Calculated properties

| Formula | Symmetry | System | Theory | Remark | Result |
|---|---|---|---|---|---|
| Cd3PbS4 | Cm | point defect N_S (next to 3 Cd), 1 out of 16 | r²SCAN+rVV10 | doubtful: it includes the strain energy of another functional's geometry | substitution energy 3.33 eV |
| CuRh3Sc4 | P4/mmm | - | GGA-PBEsol | - | density of states within about 0.2 eV of the Fermi level 0.418 states/eV per atom; shear modulus (Hill average) 57.36 GPa; Young's modulus (Hill average) 150.6 GPa; elastic constant C11 221.5 GPa; elastic constant C12 88.14 GPa; elastic constant C13 97.37 GPa |
| Zn3IrSc4 | P4/mmm | neutral point defect V_Zn (site 1 of 3), 32 atoms/cell | GGA-PBEsol | - | density of states within about 0.4 eV of the Fermi level 0.681 states/eV per atom |
| Ni3Co8Rh5 | P3m1 | point defect Fe_Co (site 4 of 8), 12.5% Fe substitution | TM | - | density of states within about 0.4 eV of the Fermi level 1.140 states/eV per atom; spin polarisation near the Fermi level -31.49 %; net spin moment of the cell 18.84 μB; largest spin moment on one atom 2.763 μB |
| U2PN2 | P-3m1 | point defect Se_P, 1 out of 6 | r²SCAN | - | density of states within about 0.4 eV of the Fermi level 0.877 states/eV per atom; spin polarisation near the Fermi level 83.49 %; net spin moment of the cell 19 μB; largest spin moment on one atom 1.623 μB |
| WV | Imma | - | PBEsol+DMFT | - | largest lasting moment of a d shell in the paramagnet 0.170 μB; largest instantaneous moment of a d shell 1.816 μB; mass enhancement of the quasiparticles 1.167 |
| double perovskite ZrLa2MgO6 | - | (010) slab, 8.6 Å thin film | r²SCAN | - | ionization potential 5.79 eV |
| AlAgSe2 | P-4m2 | point defect Zn_Ag, 1 out of 8 | DFT-LDA | doubtful: it includes the strain energy of another functional's geometry | substitution energy 0.27 eV |
| 2H-MoS2 | P63/mmc | Y substituting for Mo, 1 in 8 | rVV10 | - | lattice constant a 3.300 Å; lattice constant c 12.29 Å; mean distance from the doped site to its 6 nearest neighbours 2.615 Å; change in volume per atom 4.197 % |
| ZrLa2SrO6 | R3 | - | r²SCAN+D3(BJ)-ATM | - | formation energy -3.61 eV per atom |
| AlAg2 | P4/nmm | (101) slab, 11.1 Å thin film | r²SCAN+rVV10 | - | density of states within about 0.2 eV of the Fermi level 0.345 states/eV per atom |
| CoIrMn2Ti2Ge2 | P-4m2 | point defect Au_Co, 1 out of 4 | r²SCAN | - | substitution energy 1.88 eV |
| ordered In0.125Ga0.5Al0.375Sb | R3m | point defect Cd_Ga (site 4 of 4), 1 out of 16 | HSE | - | calculated gap between filled and empty levels 0.000 eV |
| A15 SnMo3 | - | point defect Al_Mo, 1 out of 24 | rev-vdW-DF2 | - | density of states within about 0.4 eV of the Fermi level 0.568 states/eV per atom |
| RhMnP | P-62m | point defect As_P (next to 3 Mn and 6 Rh), 1 out of 9 | HSE | - | density of states within about 0.4 eV of the Fermi level 0.375 states/eV per atom; spin polarisation near the Fermi level -12.85 %; net spin moment of the cell 31.67 μB; largest spin moment on one atom 4.065 μB |
| IrSc2 | Fd-3m | point defect Ti_Sc (6-fold site), 1 out of 16 | HSE | - | density of states within about 0.4 eV of the Fermi level 0.658 states/eV per atom |
| zinc-blende InN | - | point defect W_In, 1 out of 27 | r²SCAN+rVV10 | doubtful | net spin moment of the cell 0.439 μB; largest spin moment on one atom 0.102 μB |
| CuMg3Sr | P2_1/m | - | v2-sregTM | - | density of states within about 0.4 eV of the Fermi level 0.545 states/eV per atom |
| Pt5Co | Cmmm | (010) slab, 5.8 Å thin film | MEAM (force field) | - | surface energy 2.36 J/m² |
| Zn3Se2Te | F222 | - | Stillinger-Weber (force field) | - | shear modulus (Hill average) 31.08 GPa; Young's modulus (Hill average) 81.78 GPa; elastic constant C11 132.2 GPa; elastic constant C12 45.38 GPa; elastic constant C13 54.65 GPa; elastic constant C33 97.07 GPa |
| Sn2AlPt9 | P4/mmm | point defect Zn_Pt (site 3 of 4), 1 out of 36 | MACE-MPA-0 (machine-learned potential) | - | substitution energy 0.16 eV |
| AlGdO3 perovskite | Pnma | (100) slab, 10.6 Å thin film | r²SCAN | - | net magnetic moment 1.40 μB per atom |
| NbW3Mo2 | Imma | (110) surface, 4.0 Å film | r²SCAN | - | work function 4.15 eV |
| Bi2Te3-type In2Te3 | - | point defect Zr_In, 1 out of 14 | HSE06+D3(BJ) | - | substitution energy -1.66 eV |